Calculated properties

1. amorphous GaZnO_x (Ga/Zn = 1/2), Zn atom (bonded to 4 O; 3.33 Å from the defect) at an O vacancy (charge +2; the missing O was bonded to 3 Zn; nearest metals Zn at 2.1 Å, Zn at 2.7 Å, Zn at 2.7 Å, Ga at 3.2 Å and Zn at 3.3 Å): HSE06 on r2SCAN geometries (remark: such values missed their lab check; a learned potential made the glass; includes a lasting rearrangement of the glass) quadrupole coupling C_Q of ⁶⁷Zn 21.4 MHz
2. amorphous mixed oxide of indium, gallium and zinc in the atomic proportions 2:1:3, Zn atom (bonded to 4 O; 2.18 Å from the defect) at an O vacancy (charge +2; the missing O was bonded to 1 In, 1 Ga and 2 Zn; nearest metals Zn at 2.2 Å, Ga at 2.3 Å, Zn at 2.4 Å, In at 2.6 Å and Zn at 3.4 Å): HSE06 on r2SCAN geometries (remark: such values missed their lab check; a learned potential made the glass) quadrupole coupling C_Q of ⁶⁷Zn 22.2 MHz
3. amorphous In-Ga-Zn oxide (In:Ga:Zn = 1:3:2), Zn atom (bonded to 4 O at 1.94 to 2.14 Å), defect-free, quenched sample 8: HSE06 on r2SCAN geometries (remark: such values missed their lab check; a learned potential made the glass) quadrupole coupling C_Q of ⁶⁷Zn 25.2 MHz
4. amorphous GaZnO_x (Ga/Zn = 1/5), Zn atom (neighbours O at 1.88, 1.89 and 1.93 Å; nearest metal Zn at 2.64 Å; 2.19 Å from the defect) at an O vacancy (charge +2; the missing O was bonded to 1 Ga and 2 Zn; nearest metals Zn at 2.2 Å, Zn at 2.3 Å, Ga at 2.7 Å, Ga at 3.1 Å and Zn at 3.3 Å): HSE06 on r2SCAN geometries (remark: such values missed their lab check; a learned potential made the glass; includes a lasting rearrangement of the glass) quadrupole coupling C_Q of ⁶⁷Zn 53.6 MHz, field-gradient asymmetry η 0.05
5. amorphous InZnO_x (In/Zn = 1/2), Zn atom (with a share of the trapped electrons; neighbours O at 1.90, 2.03 and 2.09 Å; nearest metal Zn at 2.43 Å; 2.95 Å from the defect) at interstitial H (charge -1; as a hydroxyl; nearest metals Zn at 2.5 Å, Zn at 2.5 Å, In at 2.7 Å, In at 2.9 Å and Zn at 3.0 Å): LAK on r2SCAN geometries (remark: such values missed their lab check; a learned potential made the glass; it may ionize in a larger cell; metals trap two of the electrons, and in HSE06 such forms are almost never as stable as charge +1; includes a lasting rearrangement of the glass) quadrupole coupling C_Q of ⁶⁷Zn -19.1 MHz, field-gradient asymmetry η 0.63
6. amorphous InZnO_x (In/Zn = 1/5), Zn atom (bonded to 4 O; 2.72 Å from the defect) at an O vacancy holding one H (charge +1; as H on metal; the missing O was bonded to 1 In and 3 Zn; nearest metals Zn at 2.0 Å, Zn at 2.2 Å, In at 2.6 Å, Zn at 2.7 Å and Zn at 3.2 Å): r2SCAN meta-GGA (remark: such values missed their lab check; a learned potential made the glass) quadrupole coupling C_Q of ⁶⁷Zn 36.7 MHz, field-gradient asymmetry η 0.53
7. amorphous mixed oxide of indium, gallium and zinc in the atomic proportions 1:3:6, Zn atom (bonded to 5 O at 1.97 to 2.40 Å), pristine structure from quench run 5: HSE06 on r2SCAN geometries (remark: such values missed their lab check; a learned potential made the glass) quadrupole coupling C_Q of ⁶⁷Zn 12.4 MHz
8. amorphous In-Ga-Zn oxide (In:Ga:Zn = 1:1:4), Zn atom (bonded to 4 O; 3.57 Å from the defect) at an O vacancy holding one H (charge +1; as H on metal; the missing O was bonded to 1 In and 2 Zn; nearest metals Zn at 1.7 Å, Zn at 1.7 Å, Zn at 2.8 Å, In at 3.0 Å and In at 3.3 Å): HSE06 on r2SCAN geometries (remark: such values missed their lab check; a learned potential made the glass; includes a lasting rearrangement of the glass) quadrupole coupling C_Q of ⁶⁷Zn 26.4 MHz
9. amorphous Ga-Zn oxide (Ga:Zn = 1:1), Zn atom (bonded to 4 O; 2.38 Å from the defect) at interstitial H (charge -1; as a hydroxyl; nearest metals Zn at 2.2 Å, Zn at 2.3 Å, Zn at 2.4 Å, Zn at 2.5 Å and Zn at 2.8 Å): LAK on r2SCAN geometries (remark: such values missed their lab check; a learned potential made the glass; metals trap two of the electrons; includes a lasting rearrangement of the glass) quadrupole coupling C_Q of ⁶⁷Zn -10.5 MHz
10. amorphous In-Ga-Zn oxide (In:Ga:Zn = 2:1:2), Zn atom (with a share of the trapped electrons; neighbours O at 1.95 and 2.05 Å; H at 1.69 Å; nearest metal In at 2.54 Å; 1.69 Å from the defect) at an O vacancy with one H 2.2 Å away (charge -1; as H on metal; the missing O was bonded to 2 In and 1 Zn; the metals nearest to the vacant site are Zn at 1.7 Å, In at 2.0 Å, In at 2.4 Å, Zn at 2.9 Å and Ga at 3.5 Å): r2SCAN meta-GGA (remark: such values missed their lab check; a learned potential made the glass; metals trap two of the electrons, and in HSE06 such forms are almost never as stable as charge +1; the sign means little, as η is near 1) quadrupole coupling C_Q of ⁶⁷Zn -13.5 MHz, field-gradient asymmetry η 0.95
11. amorphous Ga-Zn oxide (Ga:Zn = 2:1), Zn atom (bonded to 4 O; to 3 O without the defect; 3.93 Å from the defect) at an O vacancy holding one H (charge +1; as H on metal; the missing O was bonded to 2 Ga and 1 Zn; nearest metals Ga at 1.7 Å, Zn at 3.0 Å, Ga at 3.0 Å, Ga at 3.2 Å and Ga at 3.5 Å): r2SCAN meta-GGA (remark: such values missed their lab check; a learned potential made the glass; includes a lasting rearrangement of the glass) quadrupole coupling C_Q of ⁶⁷Zn 40.9 MHz, field-gradient asymmetry η 0.23
12. amorphous In-Zn oxide (In:Zn = 1:3), Zn atom (bonded to 4 O; 3.10 Å from the defect) at two interstitial H from a split H2 (charge 0; as one H on metal and a hydroxyl; the metals nearest to either H are Zn at 1.6 Å, Zn at 1.7 Å, Zn at 2.5 Å, Zn at 2.5 Å and In at 2.7 Å): LAK on r2SCAN geometries (remark: such values missed their lab check; a learned potential made the glass; includes a lasting rearrangement of the glass) quadrupole coupling C_Q of ⁶⁷Zn 16.2 MHz
13. amorphous mixed oxide of indium, gallium and zinc in the atomic proportions 1:2:1, Zn atom (bonded to 4 O; 2.97 Å from the defect) at an O vacancy holding one H (charge -1; as H on metal; the missing O was bonded to 1 In and 2 Ga; nearest metals Ga at 1.9 Å, Ga at 1.9 Å, Zn at 3.0 Å, Ga at 3.1 Å and Ga at 3.2 Å): HSE06 on r2SCAN geometries (remark: such values missed their lab check; a learned potential made the glass; it may ionize in a larger cell; metals trap two of the electrons, and in HSE06 such forms are almost never as stable as charge +1; includes a lasting rearrangement of the glass) quadrupole coupling C_Q of ⁶⁷Zn -28.9 MHz
14. amorphous InZnO_x (In/Zn = 1/1), Zn atom (bonded to 4 O; 3.80 Å from the defect) at interstitial H (charge -1; as a hydroxyl; nearest metals Zn at 2.5 Å, Zn at 2.6 Å, Zn at 2.7 Å, In at 2.9 Å and Zn at 3.2 Å): HSE06 on r2SCAN geometries (remark: such values missed their lab check; a learned potential made the glass; it may ionize in a larger cell; metals trap two of the electrons, and in HSE06 such forms are almost never as stable as charge +1) quadrupole coupling C_Q of ⁶⁷Zn 35.4 MHz
15. amorphous mixed oxide of indium, gallium and zinc in the atomic proportions 1:1:2, Zn atom (bonded to 4 O at 1.94 to 2.08 Å), pristine structure from quench run 7: HSE06 on r2SCAN geometries (remark: such values missed their lab check; a learned potential made the glass) quadrupole coupling C_Q of ⁶⁷Zn 34.4 MHz
16. amorphous In-Zn oxide (In:Zn = 2:1), Zn atom (bonded to 4 O; 3.23 Å from the defect) at an O vacancy holding one H (charge +1; as H on metal; the missing O was bonded to 3 In and 1 Zn; nearest metals In at 2.1 Å, Zn at 2.4 Å, In at 2.6 Å, In at 2.7 Å and In at 3.0 Å): r2SCAN meta-GGA (remark: such values missed their lab check; a learned potential made the glass; includes a lasting rearrangement of the glass) quadrupole coupling C_Q of ⁶⁷Zn 17.5 MHz, field-gradient asymmetry η 0.84
17. amorphous In-Ga-Zn oxide (In:Ga:Zn = 5:1:3), Zn atom (bonded to 5 O at 1.89 to 2.32 Å), defect-free, quenched sample 5: r2SCAN meta-GGA (remark: such values missed their lab check; a learned potential made the glass) quadrupole coupling C_Q of ⁶⁷Zn 24.7 MHz, field-gradient asymmetry η 0.73
18. amorphous mixed oxide of indium, gallium and zinc in the atomic proportions 3:1:1, Zn atom (neighbours O at 1.93, 1.94 and 2.01 Å; H at 1.68 Å; nearest metal Zn at 3.03 Å; 1.68 Å from the defect) at an O vacancy holding one H (charge +1; as H on metal; the missing O was bonded to 2 In and 2 Zn; nearest metals Zn at 1.9 Å, Zn at 1.9 Å, In at 2.1 Å, In at 2.5 Å and Zn at 3.7 Å): LAK on r2SCAN geometries (remark: such values missed their lab check; a learned potential made the glass) quadrupole coupling C_Q of ⁶⁷Zn -9.0 MHz, field-gradient asymmetry η 0.55
19. amorphous mixed oxide of indium, gallium and zinc in the atomic proportions 1:4:1, Zn atom (bonded to 4 O at 1.95 to 2.08 Å), pristine structure from quench run 3: r2SCAN meta-GGA (remark: such values missed their lab check; a learned potential made the glass; the sign means little, as η is near 1) quadrupole coupling C_Q of ⁶⁷Zn 20.9 MHz, field-gradient asymmetry η 0.94